{"formula": "cobalt metal", "sg": "P63/mmc", "case": "randomly placed interstitial N atoms, defect-to-lattice-site ratio 3.1:100, initial spin moments aligned parallel", "xc": "PBEsol", "RMS atomic displacement from lattice sites [angstrom]": 0.05, "largest principal strain against the perfect crystal at equal volume (in any cell, uncertain by up to 2 points) [%]": 0.1, "mean number of cobalt neighbours around an interstitial": 6}
{"formula": "Zr(NMe2)4 adsorbed on bare bixbyite Y2O3(111)", "case": "non-dissociative adsorption, θ = 0.52 nm⁻²", "xc": "r²SCAN+rVV10", "remark": "not checked against measurements", "ΔE_ads (negative means binding) [eV]": -3.33}
{"formula": "α-cristobalite SiO2(101) surface with 4.9 single silanol groups per nm²", "case": "Ga atom (in C2H6GaO3; bonded to 2 C, and to 2 O of the surface) of the adsorbed product of the step O-GaMe2* + O3 → O-GaMe(CH2-OOOH)* (earlier: GaMe3 binds at O-H and loses Me as CH4), at a coverage of 0.61/nm²", "xc": "HSE06 ΔSCF on r²SCAN+rVV10 geometries", "remark": "its lab check passed, but had no case like this; its calibration, in a metal, may not carry over; the product may have lower forms", "EB(Ga 2p3/2) (adsorbate-free surface E_vac = 0, calibrated to one experimental line) [eV]": 1123.39}
{"formula": "butanal adsorbed on TiN(111), with a full layer of O in the places of the next N, and H on one O in three", "case": "non-dissociative adsorption, θ = 1.08 nm⁻²", "xc": "r²SCAN+rVV10", "remark": "an idealized termination; at best metastable, as a reacted form is lower in r2SCAN+rVV10", "adsorption-induced deformation energy of the surface [eV]": 0.04, "deformation energy of the adsorbate [eV]": 0.04, "adsorbate-surface interaction energy E_int at the adsorbed geometry [eV]": -0.87, "change in nonlocal dispersion energy on adsorption [eV]": -0.35}
{"formula": "Si(100)(2×1)-Cl, one Cl atop each dimer atom", "case": "etch step (*Ge)SiCl3 + HCl(g) → *GeH + SiCl4(g) (HCl breaking the last Si-Ge back bond; once the site has reacted with 2 Cl2; Ge in place of two of the site's Si neighbours), surface unit cell of 1.18 nm²", "xc": "rev-vdW-DF2//r²SCAN+rVV10", "remark": "r2SCAN+rVV10 missed its lab check on barriers; a higher saddle may lie on the way; a lower path may exist; includes the strain of a crowded layer; other bonds change too", "activation energy from an intermediate [eV]": 2.50, "energy of the transition state relative to the isolated reactants [eV]": 0.46, "reverse activation barrier relative to the adsorbed products [eV]": 3.22}
{"formula": "epitaxial Re film lattice-matched in plane to bare Ta-terminated θ-TaN(0001)", "xc": "r²SCAN+rVV10", "biaxial coherency strain relative to the film's own unstrained hexagonal close-packed (0001) plane (positive in tension) [%]": 6.5}
{"formula": "interstitial H in amorphous In-Ga oxide (In:Ga = 2:1)", "xc": "r²SCAN", "remark": "a learned potential made the glass; not checked against measurements; the RPA puts such levels lower in energy", "σ[ε(+1/-1)] across samples (lowest-energy site for each q, only the hydride for q = -1) [eV]": 0.12}
{"formula": "Al–Y co-doped polar o-phase Hf0.5Zr0.5O2 (Pca2_1) with Al on 3.12% and Y on 3.12% of cation sites, compensated by vacancies on 1.56% of O sites", "case": "0 GPa, one Hf15Zr15AlYO63 quasirandom supercell, lowest of the unconstrained ferroelectric switching paths found, 32 formula units", "xc": "PBEsol", "remark": "not checked against measurements", "polarisation switching barrier [meV per formula unit]": 24.3}
{"formula": "In2O3(001) (bixbyite, Ia-3) with an amorphous Al2O3 overlayer", "case": "In atom (bonded to 6 O at 2.15 to 2.33 Å; 1.0 Å into the bixbyite In2O3 from the interface) in a stack", "xc": "r²SCAN ΔSCF on HSE06 geometries", "remark": "atoms' shifts narrowly missed their lab check; one small model of the interface", "core-level In 3d binding-energy shift (relative to the mean line inside the bixbyite In2O3) [eV]": 0.41}
{"formula": "platinum", "sg": "Fm-3m", "case": "adsorbed atomic O on the (111) surface, O in a mid-terrace fcc site on unreconstructed vicinal (332), coordinated to 3 terrace Pt, close-packed B-type steps (triangular microfacet), terrace width 12.8 Å, one O per 8.3 Å of step", "xc": "PBEsol", "remark": "converged only to about 0.04 eV", "change in work function (Φ − Φ_clean) [eV]": 0.04}
{"formula": "zinc blende GaN with Zn on 8.33% of the cation sites and Ti on 8.33% of the cation sites", "case": "stress-free, one quasi-random Ga40Zn4Ti4N48 cell", "xc": "r²SCAN+rVV10", "remark": "not checked against measurements", "total energy relative to the wurtzite structure [meV per formula unit]": -0.2}
{"formula": "non-crystalline InGaZnO4", "case": "In atom (neighbours O at 2.08, 2.18, 2.23, 2.28 and 2.33 Å; nearest metal Zn at 3.03 Å; 2.13 Å from the defect) with the most spin in its sphere at an O vacancy (charge +1; the missing O was bonded to 2 In and 2 Zn; nearest metals Zn at 1.9 Å, In at 2.1 Å, In at 2.4 Å, Ga at 3.0 Å and Zn at 3.4 Å)", "xc": "r²SCAN", "remark": "a learned potential made the glass; it may ionize in a larger cell; this form is never the stable one in HSE06", "site-projected s spin magnetisation (PAW sphere) [electrons]": 0.059, "p spin population ρp inside the atom's PAW sphere [electrons]": 0.053, "on-site d spin population (PAW sphere) [electrons]": 0.011}
{"formula": "a-Al2O3 functionalized with OH at 7.2 groups/nm²", "case": "F atom (bonded to Xe, and to Al of the surface) of intact adsorbed XeF2, at a coverage of 0.90/nm²", "xc": "r²SCAN ΔSCF on r²SCAN+rVV10 geometries", "remark": "not checked against measurements; one small patch, and a learned potential made the glass; the surface is metastable, as it has a lower form; at best metastable, as a reacted form is lower; less sure, as electrons probably drifted into a level that the hole pulls down", "F 1s core-electron binding energy shift (ΔCEBE) relative to F bound to Xe in an isolated XeF2 molecule [eV]": -0.29, "final-state relaxation contribution to the F 1s chemical shift from fluorine bonded to xenon in the free XeF2 molecule [eV]": -1.28}
{"formula": "the aqueous cleavage of the Si-O bond of Si(OH)3-OH by HF", "case": "3 further explicit waters, etchant at 1 mol/L, associative path", "xc": "DLPNO-CCSD(T)/CBS//B3LYP-D4 plus ωB97M-V/SMD solvation", "remark": "this method missed its lab check", "maximum Gibbs energy rise from the reactants or any minimum to a later transition state at 25 °C [kJ/mol]": 72.3, "log10 k (Eyring, per bond, k in s⁻¹, 25 °C, 1 M etchant)": 0.1}
{"formula": "β-Si3N4(0001) slab terminated by 6.0 NH2 and 6.0 NH per square nanometer of surface", "case": "N atom (in C10H24MoN3; bonded to 2 C and Mo) of the adsorbed product of the step N-H* + Mo(NtBu)2(NMe2)2 → N-Mo(NtBu)2(NMe2)* + HNMe2, at a coverage of 0.67/nm²", "xc": "r²SCAN+rVV10", "remark": "the product may have lower forms", "r(N-C) [angstrom]": 1.45, "r(N-Mo) [angstrom]": 1.97, "vertical distance above the highest heavy atom of the adsorbate-free surface [angstrom]": 2.3}
{"formula": "reaction TiF4(g) + 5/2 [AlI3]2(g) + 13/2 H2(g) → Al3Ti(s) + 2 AlF2I(g) + 13 HI(g)", "xc": "rev-vdW-DF2", "remark": "this method missed its lab check, putting depositions too far uphill", "ΔE_elec of reaction [eV]": 13.43, "thermodynamic driving force as ΔG of reaction at 200 °C, each gas at 1 bar [eV]": 9.28, "thermodynamic driving force as ΔG of reaction at 300 °C, each gas at 1 bar [eV]": 8.52, "thermodynamic driving force as ΔG of reaction at 400 °C, each gas at 1 bar [eV]": 7.78}
{"formula": "gaseous TaCl4(NHMe)⁺", "case": "doublet, cation of: tetrachloro(methylamido)tantalum", "xc": "ωB97X-D3(BJ)", "stockholder (Hirshfeld) charge on Ta [e]": 0.69, "net charge on each Cl atom from Hirshfeld population analysis [e]": -0.01, "Hirshfeld charge on the methylamido ligand [e]": 0.33, "Hirshfeld spin population on the Ta atom": 0.01, "Hirshfeld spin population per Cl atom": 0.01, "Hirshfeld spin population on the methylamido ligand": 0.92}
{"formula": "amorphous In-Ga-Zn oxide (In:Ga:Zn = 2:3:1)", "case": "In atom (bonded to 6 O; 3.64 Å from the defect) at an O vacancy holding one H (charge -1; as H on metal; the missing O was bonded to 1 In, 2 Ga and 1 Zn; nearest metals Zn at 1.5 Å, Ga at 1.8 Å, Ga at 2.1 Å, Zn at 2.6 Å and In at 3.6 Å)", "xc": "r²SCAN", "remark": "not checked against measurements; a learned potential made the glass; metals trap two of the electrons, and in HSE06 such forms are almost never as stable as charge +1; without the cell's charged background, about 0.2 eV higher per unit of positive charge; with the core hole its sign may differ", "ΔEB(In 1s, initial state) with respect to the pristine-film In average [eV]": 0.12, "initial-state indium 1s core-electron binding energy minus that of the same atom without the defect [eV]": -0.05}
{"formula": "3C-carborundum", "sg": "F-43m", "case": "B incorporated on the Si sublattice neighboring interstitial H (B_Si–H_i), ground-state configuration in each charge state", "xc": "HSE06", "remark": "not checked against measurements", "defect relaxation volume for q = 0 [Å³]": -1.4, "strain derivative of the formation energy in charge state 0 under tensile biaxial strain in the (001) plane [meV/%]": 27, "strain sensitivity of the defect formation energy under [110] uniaxial tensile stress, signed minimum over orientations (q = 0) [meV/%]": -45, "strain derivative of the defect formation energy for uniaxial stress along [110] (tensile strain positive), charge state 0, maximum over defect orientations [meV/%]": 73}
{"formula": "clean ruthenium (0001) surface", "case": "TaCl5 adsorbed, supercell area 1.01 nm², p_gas = 10 Pa", "xc": "transition-state theory on r²SCAN+rVV10", "log10(θ) at adsorption-desorption equilibrium for the intact molecule, 250 °C, reactions ignored": 0.0}
{"formula": "wurtzite GaN with Zn on 12.5% of the cation sites and Ti on 12.5% of the cation sites", "case": "stress-free, one quasi-random Ga36Zn6Ti6N48 cell, lowest unconstrained path found for polarization reversal in 48 formula units", "xc": "HSE06 on r²SCAN+rVV10 geometries", "remark": "not checked against measurements", "polarisation switching barrier [meV per formula unit]": 88.5}
{"formula": "an adlayer of atomic O on Co/Si-terminated CoSi2(110)", "case": "1.21 nm² cell", "xc": "harmonic free energies on rev-vdW-DF2", "remark": "not checked against measurements; rough, and ignores reactions; a lower bound, as no denser layer was counted", "equilibrium areal density of the adsorbate at 200 °C and an O2 pressure of 10 Pa [per nm²]": 19.8, "equilibrium areal density of the adsorbate at 300 °C and an O2 pressure of 10 Pa [per nm²]": 19.8, "equilibrium areal density of the adsorbate at 400 °C and an O2 pressure of 10 Pa [per nm²]": 19.8}
{"formula": "ordered Hf0.5Zr0.5O2", "sg": "Pc", "case": "Ca diffusing interstitially, an ordered alloy, path: the lowest for long-range travel along one line, charge +2", "xc": "PBEsol", "remark": "depends on the cell's size; not checked against measurements", "barrier height for migration [eV]": 2.07}
{"formula": "a-In–Ga–Zn–O with cation ratio In:Ga:Zn = 1:1:4", "case": "O atom (bonded to 1 In and 3 Zn; 2.80 Å from the defect) at an O vacancy holding two H (charge 0; as two H on metals; the missing O was bonded to 4 Zn; nearest metals Zn at 1.9 Å, Zn at 2.0 Å, Zn at 2.1 Å, Zn at 2.1 Å and Zn at 3.7 Å)", "xc": "HSE06 on r²SCAN geometries", "remark": "such values missed their lab check; a learned potential made the glass; includes a lasting rearrangement of the glass", "C_Q(¹⁷O) [MHz]": -1.54}
{"formula": "polar orthorhombic (Pca21) HfO2 with La on 6.25% of the cation sites and Ta on 6.25% of the cation sites", "case": "unstressed, a single quasi-random Hf28La2Ta2O64 supercell, uniform P reversal in which polar and spacer layers trade places", "xc": "PBEsol", "remark": "not checked against measurements; another path to the same state is lower", "polarisation switching barrier [meV per formula unit]": 66.5}
{"formula": "Ruddlesden-Popper Sr4Ti3O10 with 2 Al for Ti and 1 O vacancy in 2 formula units", "case": "lowest arrangement found, stress-free, space group Amm2, the ideal Ruddlesden-Popper cell's axes a ≤ b", "xc": "r²SCAN+rVV10", "remark": "not checked against measurements", "cell parameter a [angstrom]": 3.839, "lattice constant b [angstrom]": 3.839, "unit-cell dimension c [angstrom]": 28.105, "Vf.u. [Å³]": 207.15, "⟨B–X–B⟩ angle (B = octahedral cation, X = bridging anion) [degrees]": 172.3}
{"formula": "CaF2 (111) surface", "case": "reaction Ca(hfac)* + F* → Ca vacancy + CaF(hfac)(g) at a top Ca atom (originally bonded to 7 F), surface unit cell of 1.52 nm²", "xc": "HSE06-D3(BJ)//r²SCAN+rVV10", "remark": "not checked against measurements", "desorption energy (E_des) of the etch product [eV]": 5.48}
{"formula": "ferroelectric t-PbTiO3(001) (P4mm) between (001)-oriented platinum plates with no voltage across them", "case": "17 cation planes thick, ending in TiO2, fcc Pt strained to fit the film, abrupt single-domain model, with Hf in place of all the outermost cations at its top interface, polarized away from the top interface", "xc": "r²SCAN+rVV10", "remark": "not checked against measurements", "zero-field polarization Pz of the local structure in the middle of the film [μC cm⁻²]": 91.9, "D (mid-film) [μC cm⁻²]": 91.8, "out-of-plane strain εzz in the middle of the film (vs. bulk at the same in-plane lattice constants) [%]": 0.1, "mean out-of-plane polar shift between the cation and anion sublattices in the bulk [angstrom]": 0.41}
{"formula": "CCN* → C2* + N* on Al/Co-terminated CoAl(110)", "xc": "optB88-vdW//rev-vdW-DF2", "remark": "not checked against measurements; the program warned about an electronic state", "surface reaction energy ΔE, each adsorbate in its own cell [eV]": -0.35}
{"formula": "m-ZrO2(-111) hydroxylated with 4.5 bridging OH nm⁻²", "case": "reaction C4H9S* + H2O → BuSH + OH* at a full inhibitor layer of butanethiol (bound by BuSH + OH* → C4H9S* + H2O; 3.0 per nm²), 1.33 nm² surface unit cell", "xc": "ωB97M-V//r²SCAN+rVV10", "remark": "r2SCAN+rVV10 missed its lab check on layers' densities and losses", "Ea from the adsorbed state [eV]": 0.74, "apparent barrier (transition state vs. separated reactants) [eV]": -0.19, "ΔE_rxn (separated reactants → adsorbed products) [eV]": -0.48, "net reaction energy with reactants and products at infinite separation [eV]": 0.60, "byproduct desorption energy, E_des [eV]": 1.08}
{"formula": "gaseous Fe(acnac)2", "case": "acnac: 4-methylamino-3-penten-2-onato", "xc": "ωB97M(2)//PBE0-D3(BJ)", "E(triplet) − E(quintet) [kJ/mol]": 6.3}
{"formula": "reaction of adsorbed RuH2 with adsorbed H to form adsorbed RuH and adsorbed H2 on the Al-terminated (100) facet of RuAl", "xc": "harmonic transition-state theory on r²SCAN+rVV10//rev-vdW-DF2", "remark": "the same calculation in rev-vdW-DF2 missed its lab check on barriers; a stray imaginary mode, so a lower structure may lie near; a lower minimum lies just before the saddle; no saddle was found on the path", "log10 of the site-normalized forward rate constant in s⁻¹ at unit coverages, 200 °C": 4.5, "log10 of the site-normalized forward rate constant in s⁻¹ at unit coverages, 300 °C": 6.8, "log10 of the site-normalized forward rate constant in s⁻¹ at unit coverages, 400 °C": 8.4}